First-principles data

r²SCAN+rVV10 with HSE06 band edges run on ordered GeSe0.75S0.25 [P-1, #2], substitutional In on the Ge site, chemically ordered alloy, 2i lattice site, coordination shell of 1 S and 2 Se with mean radius 2.53 Å (remark: a further charge may be stable; this method missed its lab check) finished: maximum stable charge state = 0.00 e, minimum stable charge state = -1 e